compound  space group  system  functional  ionization energy [eV]
β-NaS  No. 194  (11-20) facet, 6.7 Å thick layer  DFT-PBEsol  4.09